Calculations on a CaFI/MoSi₂N₄ van der Waals heterostructure with r²SCAN+rVV10 with HSE06 band edges (remark: this method failed a lab check: barrier for holes) yield a valence band lineup (MoSi₂N₄ measured from CaFI) of 1.08 eV.